Simulation summary

- Cd₂SeTe [R3m, No. 160]: PET-OMat-S (machine-learned potential) shear modulus (Hill average) 13.94 GPa, Young's modulus (Hill average) 37.40 GPa, energy relative to the P3m1 structure 0.27 meV/atom
- WMoCuAl5 [P4/mmm], +0.8% biaxial strain in the (001) plane: PW91 (remark: doubtful) density of states within about 0.2 eV of the Fermi level 0.132 states/eV per atom